Simulation summary

Q: What does r²SCAN give for the (010) facet of Al₃As₂Sb in Pmn2₁ (12.4 Å thick layer)?
A: The ionization potential is 5.27 eV.

Task: estimate the HSE03 result for substitutional copper on the rhodium site (Cu_Rh) in RhNb in P4/mmm (1/16 substitution).
Answer: average DOS within approximately ±0.4 eV of the Fermi level 0.719 states/eV per atom

Task: estimate the r2SCAN+rVV10 result for WHfO₄ in P4/nmm.
Answer: calculated bandgap energy 0.00 eV

Task: estimate the r²SCAN result for SrHg2In2 in I4/mmm.
Answer: lattice parameter a 4.617 Å and c 12.82 Å

Q: What does mBEEF give for a neutral silicon antisite on the carbon site (Si_C) (site 1 of 2) in Si₈C₇Ge in F4̄3m (64 atoms per supercell, pure elements as reference) (remark: doubtful: it includes the strain energy of another functional's geometry)?
A: The E_f is 2.27 eV.

Task: estimate the HSE result for substitutional bismuth on the indium site (Bi_In) in In₃Te₄ in P4̄3m (1/12 substitution).
Answer: average DOS within approximately ±0.4 eV of the Fermi level 0.272 states/eV per atom

Task: estimate the MACE-MPA-0 (machine-learned potential) result for substitutional boron on the tin site (B_Sn) in α-PbO2-type SnO₂ (1/8 substitution).
Answer: substitution energy E_sub 1.75 eV

Q: What does r²SCAN give for substitutional cadmium on the gallium site (Cd_Ga) in Ga₆PdPtBa₂ in R3̄m (1/18 substitution)?
A: The average DOS within approximately ±0.4 eV of the Fermi level is 0.288 states/eV per atom.

Q: What does MS-PBEl give for a neutral C vacancy (site 2 of 3) in CrHfCN in P3m1 (48-atom cell, from the pure elements) (remark: doubtful: it includes the strain energy of another functional's geometry)?
A: The E_f is 1.40 eV.

Q: What does DFT-LDA give for the (11-20) surface of MoAs in P-6m2 (10.0 Å film)?
A: The electron work function is 4.85 eV.

Q: What does r2SCAN+D3(BJ) give for substitutional tellurium on the iodine site (Te_I) (site 3 of 3) in ordered TiBr₀.₅I₂.₅ in Amm2 (1/20 substitution) (remark: doubtful)?
A: The total spin magnetic moment of the cell is 5 Bohr magnetons.

Q: What does r²SCAN give for a neutral O interstitial in CuAl4 in I4/mmm (25-atom cell) (remark: doubtful: the k-mesh, or the interpolation on it, may be too coarse)?
A: The average DOS within approximately ±0.4 eV of the Fermi level is 0.296 states/eV per atom.

Task: estimate the r2SCAN+D3(BJ) result for a neutral N vacancy (next to 1 Ga and 3 In) in InGaAlN3 in P63mc (48-atom cell, from the pure elements).
Answer: E_f 1.81 eV

Task: estimate the B3LYP result for V₂CdZnO₇ in C2.
Answer: calculated bandgap energy 4.13 eV

Task: estimate the N12 result for Ge substituting for C in Ti4C2PSe in P-6m2 (1 in 8).
Answer: average DOS within approximately ±0.4 eV of the Fermi level 0.431 states/eV per atom

Q: What does HSE give for MgKSbCl₆ in P312?
A: The average volume per atom is 30.4 Å^3/atom.

Task: estimate the r²SCAN result for a neutral calcium antisite on the platinum site (Ca_Pt) in Pt₃CaB in P6̄m2 (30 atoms per supercell, pure elements as reference).
Answer: E_f 2.10 eV

Q: What does GGA-PBEsol give for a neutral Cu vacancy in MoCuAl4 in I4/mmm (24-atom cell, from the pure elements)?
A: The E_f is 1.24 eV.

Q: What does PBEsol+D3(BJ) give for Ba₄SbBr₅ in C2/m?
A: The calculated Eg (direct) is 1.704 eV.

Task: estimate the SCAN+rVV10 result for substitutional germanium on the indium site (Ge_In) (site 2 of 3) in AlIn₅P₆ in Pmm2 (1/10 substitution) (remark: doubtful: it includes the strain energy of another functional's geometry).
Answer: substitution energy E_sub 1.45 eV

Q: What does vdW-DF3-opt2 give for a neutral As vacancy in a sheet of AsP (32-atom cell) (remark: doubtful: a missing or small moment may come from starting with too little spin, or none)?
A: The electron work function is 5.68 eV.

Task: estimate the GGA-PBEsol result for a neutral vacancy on the cobalt sublattice (V_Co) (next to 7 Fe and 1 Ge) in Co₆Fe₅Ge in Immm (cell size N_atoms = 24).
Answer: average DOS within approximately ±0.4 eV of the Fermi level 0.785 states/eV per atom, DOS spin polarization near EF -50.92 %, total spin magnetic moment of the cell 44.29 Bohr magnetons and highest spin moment of any atom 2.866 Bohr magnetons

Q: What does GGA-PBEsol give for MnPbLi₂Cl₆ in R3̄?
A: The average volume per atom is 23.3 Å^3/atom.

Q: What does PET-OMat-S (machine-learned potential) give for ordered Hf₀.₂₅Zr₀.₇₅RuCo₄ in P4̄3m?
A: The average volume per atom is 13.0 Å^3/atom.